We ran DFT-r2SCAN on a Ga atom (bonded to 4 O and 1 H; to 4 O without the defect; 1.85 Å from the defect) at interstitial H (charge -1; as H on metal; nearest metals Ga at 1.6 Å, Ga at 1.9 Å, Ga at 2.8 Å, Ga at 2.9 Å and Ga at 2.9 Å) in a-Ga₂O₃ (remark: such values missed their lab check; a learned potential made the glass; usually not the lowest form at this charge; the sign means little, as η is near 1) and found that its nuclear quadrupole coupling constant C_Q of ⁷¹Ga is 10.0 MHz and its EFG tensor asymmetry is 0.97.
When the reaction Ru(EtCp)(dmpd) → Ru(EtCp)* + dmpd* (Ru(EtCp)(dmpd) = (2,4-dimethylpentadienyl)(ethylcyclopentadienyl)ruthenium) at a full inhibitor layer of 3-hexyne (bound by hexyne → C6H9* + ½ H2; 2.8 per nm²) on clean TiN (100) facet (1.78 nm² supercell, gas pressure 10 Pa) is calculated with transition-state theory on rev-vdW-DF2//r²SCAN+rVV10 (remark: not checked against measurements; from a constrained structure, not a true saddle; with estimated vibrations), the log10 k_fwd (k_fwd in s⁻¹, adsorbed reactant) at 250 °C is -38.8.
We ran optB86b-vdW on r²SCAN geometries on an Ag-on-Si substitution in Ti₅Si₃ (space group P6₃/mcm, hexagonal) (rich conditions defined by equilibrium with the elemental solids or by vacancy formation energies falling to zero, other intermetallic or compound phases disregarded) (remark: not checked against measurements) and found that its heat of solution of bulk silver at the Ti-rich limit is 0.75 eV and its heat of solution of bulk silver at the Si-rich limit is 2.82 eV.
When the reaction W(CO)6(g) + Si2H6(g) → WSi2(s) + 6 CO(g) + 3 H2(g) is calculated with RPBE//rev-vdW-DF2 (remark: this method missed its lab check, putting depositions too far uphill), the reaction energy (electronic) is 3.37 eV, the Gibbs reaction energy at 200 °C, all gases at 1 bar each is -1.35 eV, the Gibbs reaction energy at 300 °C, all gases at 1 bar each is -2.24 eV and the Gibbs reaction energy at 400 °C, all gases at 1 bar each is -3.13 eV.
We ran PBEsol ΔSCF on r²SCAN+rVV10 geometries on an O atom (bonded to H and C, and to Ru of the surface) of intact adsorbed EtOH on pristine Ru(0001) (adsorbate coverage of 0.99 per nm²) (remark: not checked against measurements) and found that its core-level O 1s binding-energy shift (relative to O bonded to H and C in gaseous EtOH, after adding the adsorbate-free surface's work function) is -0.80 eV.
We ran rev-vdW-DF2 on a parallel bilayer of WS2 on MoS2 midway between AbA BcB and AbA CaC stacking (stacking written bottom first, anions in caps, coherently strained layers, applied E_z = D/ε_0 with +z up the layer normal, fixed geometry) (remark: not checked against measurements) and found that its E − E(AbA BcB) at 2 V/nm is 14.71 meV per unit cell.
When atomic F adsorbed on diamond(100)-(2×1), with one H on each dimer atom (coverage 0.99 per nm², reacted: HF (with H from the surface, unbound)) is calculated with r²SCAN+rVV10, the shortest adsorbate–surface F–H distance is 0.96 Å.
When a surface Hf atom (bonded to 6 O, and to S of the adsorbate; 1.0 Å below the adsorbate-free surface's top heavy atom) beside reacted EtSH (split into C2H5S (on Hf) and H (on O)) on bare, unpassivated (001) surface of the monoclinic polymorph of HfO₂ (adsorbate coverage of 0.95 per nm²) is calculated with r²SCAN ΔSCF on r²SCAN+rVV10 geometries (remark: its lab check passed, but had no case like this; the surface is metastable, as it has a lower form; other products may be lower; less sure for a transition metal in a compound), the XPS chemical shift of Hf 4f7/2 from the substrate component is 0.14 eV, the initial-state component of the Hf 4f7/2 binding energy shift with respect to the substrate line is 0.13 eV and the screening component of the substrate-referenced hafnium 4f7/2 binding-energy shift is 0.01 eV.
We ran optB88-vdW//rev-vdW-DF2 on the breakup of surface-bound SiH₂OC(CH₃)(CHC(CH₃)(O)) into surface-bound acac and SiH₂ fragments on the PtSi(011) slab terminated by silicon (bulk cell edges b < a < c) (acac: acetylacetonate) (remark: the same calculation in rev-vdW-DF2 missed its lab check; a much lower path may exist) and found that its activation energy from the adsorbed reactant is 1.23 eV.
When the reaction Mo(HCl)(NH2)Cl* → Mo(NH2)Cl* + HCl* on Mo/N-terminated β-Mo2N(001) is calculated with harmonic transition-state theory on rev-vdW-DF2 (remark: this method missed its lab check on barriers; only an estimate, as no saddle converged), the log10 of the forward rate constant in s⁻¹ at 200 °C is 11.6, the log10 of the forward rate constant in s⁻¹ at 300 °C is 11.7 and the log10 of the forward rate constant in s⁻¹ at 400 °C is 11.8.
We ran r²SCAN-D4//ωB97X-D3(BJ) on the gas-phase dissociative ionization e⁻ + CpH → C5H5⁺ (SMILES [C]1=CCC=C1) + H + 2 e⁻ (parent molecule: cyclopentadiene) and found that its thermodynamic energy threshold E_thr at 0 K is 12.95 eV.
We ran a collision-limit estimate on CCSD(T)//PBE0-D3(BJ) on the gas-phase reaction Si(CH2tBu)Cl3 → SiCl3 + CH2tBu (remark: not checked against measurements) and found that its log10(k∞,max/s⁻¹) at 200 °C is -21.4, its log10(k∞,max/s⁻¹) at 300 °C is -14.1 and its log10(k∞,max/s⁻¹) at 400 °C is -9.0.
When the Ruddlesden-Popper phase Sr₅Ti₄O₁₃ ((001) film at -1% biaxial strain, space group Ccce, the ideal Ruddlesden-Popper cell's axes a ≤ b) is calculated with PBEsol on r²SCAN+rVV10 geometries (remark: not checked against measurements), the mean Born effective charge Z*_aa of Sr is 2.48 e, the mean Born charge of strontium in the b direction is 2.48 e, the average Born effective charge of Sr along the c axis is 2.66 e, the mean Born effective charge Z*_aa of Ti is 7.26 e, the mean Born charge of titanium in the b direction is 7.26 e and the average Born effective charge of Ti along the c axis is 6.26 e.
When the gas-phase DEA reaction AsOBr + e⁻ → AsO⁻ + Br is calculated with PBE0-D3(BJ)//ωB97X-D3(BJ) (remark: not checked against measurements), the thermodynamic energy threshold E_thr at 0 K is 1.52 eV.
When the SiF₃-SiH₃ + HO₂⁻ reaction in water (Si–Si bond oxidation, silicon cluster model) (+3 explicit H₂O, c(etchant) = 1 mol/L, stepwise oxidation, alternative to the most favorable path found) is calculated with DLPNO-CCSD(T)/CBS//B3LYP-D4 plus ωB97M-V/SMD solvation (remark: this method missed its lab check), the ΔG‡ at 25 °C (maximum rise in G from the reactants or any prior minimum) is 77.2 kJ/mol.
We ran PBEsol on r²SCAN+rVV10 geometries on the Ruddlesden-Popper phase Ba₂ZrO₄ ((001) film, +2% epitaxial strain, P42/ncm phase, ideal RP cell axes, a ≤ b) (remark: this method missed its lab check) and found that its a-axis high-frequency permittivity ε_∞ is 4.47, its optical dielectric constant along the b axis is 4.47 and its electronic (ion-clamped) permittivity along c is 4.65.
When the third transition state in the aqueous cleavage of the Si-O bond of SiF2-O in the ring SiF2O(SiH2O)3 (a cluster model of SiO2) by acid hydrolysis with H3O⁺ (3 further explicit waters, etchant at 1 mol/L, associative path; at this point: H transfer) is calculated with B3LYP-D4/C-PCM, the Si–O distance to the leaving group is 1.826 Å and the absolute value of the imaginary frequency is 501 1/cm.
When a Zn atom (neighbours O at 1.92, 1.92, 1.95 and 2.11 Å; H at 1.70 Å; nearest metal Ga at 2.74 Å; 1.7 Å from the defect) at interstitial H (charge 0; as H on metal; nearest metals Zn at 1.7 Å, Ga at 2.4 Å, Zn at 2.5 Å, Ga at 2.8 Å and In at 3.0 Å) in non-crystalline InGaZnO₄ formed by cooling at 270 kelvin per picosecond is calculated with LAK on r²SCAN geometries (remark: a learned potential made the glass; the structure isn't a minimum in HSE06; the isotropic part lacks core polarization; this form is never the stable one in HSE06), the ⁶⁷Zn isotropic hf coupling is -52.4 MHz, the ⁶⁷Zn hyperfine principal value (smallest in magnitude) is -36.5 MHz, the intermediate-magnitude principal component of the zinc-67 hyperfine interaction is -47.7 MHz and the ⁶⁷Zn hyperfine principal value (largest in magnitude) is -72.9 MHz.
We ran r²SCAN+rVV10 on a surface W atom (bonded to H and 10 W, and to N and C of the adsorbate; 0.1 Å above the adsorbate-free surface's top heavy atom) beside reacted Mo(NMe2)4 (split into C8H22MoN4 (on W) and 2 × H (on W)) on pristine W(110) (adsorbate coverage of 0.88 per nm²) (remark: other products may be lower) and found that its length of the W–H bond is 2.06 Å, its shortest W–W bond is 2.76 Å, its d_max(W–W) is 3.23 Å, its W(surface)-N(adsorbate) bond distance is 2.12 Å and its W(surface)-C(adsorbate) bond distance is 2.34 Å.
When Mg/Ge co-substituted wurtzite AlN with cation-site fractions of 12.5% Mg and 12.5% Ge (zero pressure, one Al₃₆Mg₆Ge₆N₄₈ SQS, single-domain state) is calculated with DFT (LDA) (remark: not checked against measurements), the elastic modulus C11 is 360 GPa, the elastic modulus C12 is 135 GPa, the elastic modulus C13 is 106 GPa, the elastic modulus C33 is 338 GPa and the elastic modulus C44 is 104 GPa.
We ran RPBE on N at the asymmetric 82° grain boundary (-1 3 -2)/(-1 0 1) in C54 TiSi2 (lowest arrangement found, 4.97 solute atoms per nm², with a the shortest axis and c the longest) (remark: not checked against measurements; the solute changed the boundary's structure; a lower structure may exist) and found that its average segregation energy per solute atom relative to the most stable site in bulk TiSi₂ (negative if bound) is -1.31 eV.
We ran r²SCAN+rVV10 with PBEsol's Born charges and ε∞ on Ca-substituted perovskite SrTiO₃ (1 Ca on Sr sites per 8 formula units) (stress-free, space group P1, pseudocubic axes a ≤ b ≤ c, single domain at 0 K and fixed strain) (remark: this method missed its lab check; a very soft mode makes the permittivity uncertain along one axis; functionals disagree on whether it's polar; the cell is polar, so this may be a frozen ferroelectric's response; omits the quantum motion that keeps real SrTiO3 non-polar) and found that its lowest principal static dielectric constant is 269, its middle eigenvalue of the static dielectric tensor is 520 and its largest eigenvalue of the static dielectric tensor is 900.
We ran rev-vdW-DF2//r²SCAN+rVV10 on HBr on the bare (101̄0) surface of wurtzite ZnO (coverage 0.75 per nm², reacted: split into Br (on Zn) and H (on O), 1 Br-H bond opened) (remark: not checked against measurements; other products may be lower) and found that its adsorption energy with surface reaction, referenced to the gas-phase molecule (exothermic negative) is -2.20 eV.
When the dipolar dissociation (DD) channel e⁻ + WCl₂Br₂ → Br⁻ + [WCl₂Br]⁺ + e⁻ (gas phase) is calculated with B2GP-PLYP-D3(BJ)//ωB97X-D3(BJ) (remark: not checked against measurements; a ground state's spin is unsure), the thermodynamic energy threshold E_thr at 0 K is 8.18 eV.